First-principles data

With DFT (PBEsol), we obtain for Fe3PtPdNi in Amm2 a DOS within ~0.4 eV of E_F of 0.736 states/eV per atom, a near-E_F spin polarization of -40.45 % and a maximum atom-resolved spin moment of 2.849 Bohr magnetons.